DFT results

Calculations on Ni2TiTe3 [P21/m] with PBEsol+DMFT yield a highest long-lived on-site d-electron moment in the paramagnetic (PM) phase of 0.182 Bohr magnetons, a maximum instantaneous local moment of a d shell of 1.605 Bohr magnetons and a quasiparticle mass enhancement 1/Z of 1.369. Calculations on Zr5S4 [I4/m] with PBEsol yield a volume of 19.9 Å³/atom. Calculations on a sheet of TiS2 [P63mc] (3 layers) with rVV10 (remark: doubtful) yield an ionization potential of 5.97 eV. Calculations on a (110)-oriented surface of CuFeHf2 [P4/mmm] (t_film = 8.8 Å) with LDA yield a work function of 4.26 eV. Calculations on a Va_Mo^{×} center (next to 1 S, 2 Se and 3 Te) in a sheet of ordered MoS0.5Se0.5Te (supercell size: 36 atoms) with HSE06 (remark: doubtful) yield a conduction band minimum below the vacuum level of 4.66 eV. With PBEsol, we obtain for NiCu3RuCoW2 [C2/m] (remark: doubtful: the cell and its end members may not have kept one structure) a formation energy referenced to the Fmmm phases of W2Ru2Cu3Ni and W2Co2Cu3Ni of 9.092 meV atom⁻¹. Calculations on Ni3PtSc4 [R-3m] with HSE06 (remark: doubtful: it includes the strain energy of another functional's geometry) yield an E_form of -0.74 eV atom⁻¹. Calculations on ZrSe [Cmcm] with PBEsol yield a volume of 19.3 Å³/atom. With r²SCAN, we obtain for a Zr_Al^{×} center (site 2 of 3) in Al8NiZr2 [P4/mmm] (44-atom host supercell, chemical potentials taken from the elemental phases) an energy of formation of 0.44 eV. With HSE06, we obtain for a silver-for-beryllium substitution in wurtzite-derived BeSiN2 (1 out of 8) a theoretical largest gap near EF of 4.396 eV, a theoretical energy separation between the highest filled and lowest empty states of 1.261 eV, a net spin magnetic moment per cell of 1 Bohr magnetons and a largest local magnetic moment (spin contribution) of 0.325 Bohr magnetons. With PBEsol, we obtain for a H_i^{×} center in AuPt2La2 [P4/mbm] (supercell size: 30 atoms) a DOS within ~0.4 eV of EF of 0.503 states/eV per atom. With r²SCAN+rVV10, we obtain for Cd3BeS4 [I-42m] a volume of 21.8 Å³/atom. With PBEsol, we obtain for a (100)-oriented surface of WHfO4 [Cmmm] (t_film = 10.2 Å) a surface formation energy of 1.14 J m-2. With MACE-MPA-0 (machine-learned potential), we obtain for SnCaS2 [P4/nmm] a volume of 24.4 Å³/atom. With LDA, we obtain for a Fe_Rh center in Zn2RhBa [R3m] (1 out of 8) a DOS within ~0.4 eV of EF of 0.603 states/eV per atom, a spin polarisation in the vicinity of the Fermi level of -13.86 %, a net spin magnetic moment per cell of 2.238 Bohr magnetons and a largest local magnetic moment (spin contribution) of 2.289 Bohr magnetons. Calculations on a Va_Ta^{×} center in TaSrNO2 [P4mm] (supercell size: 30 atoms) with PBEsol (remark: doubtful) yield a net spin magnetic moment per cell of 5 Bohr magnetons and a largest local magnetic moment (spin contribution) of 2.203 Bohr magnetons. Calculations on a Sr_K center in cubic perovskite potassium trifluoronickelate (1 out of 6) with PBEsol yield a theoretical largest gap near EF of 1.205 eV and a theoretical energy separation between the highest filled and lowest empty states of 0.000 eV. Experimentally, undoped KNiF3 (cubic perovskite, Pm-3m) has a band gap of 6.2 eV (approximate value). Calculations on the (010) surface of Sc3AsTe3 [P21/m] (3.9 Å film) with r²SCAN yield a mean distance to the closest neighbouring atom of 2.658 angstrom, a slab thickness between the outermost nuclei of 3.346 angstrom and a minimum interatomic distance of 2.537 angstrom. With HSE06, we obtain for a Bi_Te center (next to 2 Cd and 2 Hg) in ordered Cd0.625Hg0.375Se0.75Te0.25 [P1] (1 out of 4) (remark: doubtful) a substitution energy of 1.93 eV. Calculations on an Ag_Rh center in RhMoZrHf [F-43m] (1 out of 8) with r²SCAN yield a substitution energy of 1.73 eV. With LDA, we obtain for Hf substituting for Sc in ScGaAl [P-6m2] (1 in 12) a DOS within ~0.4 eV of EF of 0.371 states/eV per atom. Calculations on the (001) surface of ScNiAl2 [Cmcm] (10.0 Å film) with r²SCAN yield a DOS within ~0.2 eV of EF of 0.561 states/eV per atom. Calculations on Cu2PtFe [P4mm] with MACE-MPA-0 (machine-learned potential) (remark: without LO-TO splitting) yield a highest optical phonon frequency at Γ of 228 cm⁻¹. Calculations on an atomically thin sheet of ordered HfS1.5Se0.5 [Pm] (number of layers: 1) with r²SCAN+D3(BJ) yield an ionization potential of 6.36 eV.